First-principles data

Calculations on SrMg30MnO32 [P4/mmm] with r²SCAN+U yield a magnetisation of 0.094 T.